ωB97M-V/SMD//B3LYP-D4 run on 1st TS of Ge-Si scission in SiGe wet etching (etchant HF, water solvent, cluster model Ge(OH)2F-SiH3), 3 further explicit waters, etchant at 1 mol/L, associative path; at this point: Ge-F forms and 2 H transfers finished: Ge(central)–Si(leaving) Wiberg index = 0.91, IAO net charge q(Ge) of the central atom = 1.37 e, IAO-derived partial atomic charge on the Si being displaced = 0.46 e, Ge-F Wiberg bond order (forming bond) = 0.14
ωB97M-V/SMD//B3LYP-D4 run on the first transition state in the aqueous oxidation of the Ge-Si bond of GeH(OH)2-SiH3 (a cluster model of SiGe) by HO2⁻, 3 further explicit waters, etchant at 1 mol/L, multistep oxidation; at this point: Si-O forms finished: Ge(central)–Si(leaving) Wiberg index = 0.92, IAO net charge q(Ge) of the central atom = 0.99 e, IAO-derived partial atomic charge on the Si being displaced = 0.43 e
ωB97M-V/SMD//B3LYP-D4 run on first TS on the Ge–Si cleavage pathway for water attack on the SiGe model cluster Ge(SiH3)F2-SiH3 in aqueous solution, 3 further explicit waters, in pure water, direct path with no adduct; at this point: Ge-O forms, Ge-Si breaks and H transfer finished: Ge(central)–Si(leaving) Wiberg index = 0.07, IAO net charge q(Ge) of the central atom = 1.40 e, IAO-derived partial atomic charge on the Si being displaced = -0.25 e, Ge-O Wiberg bond order (forming bond) = 0.77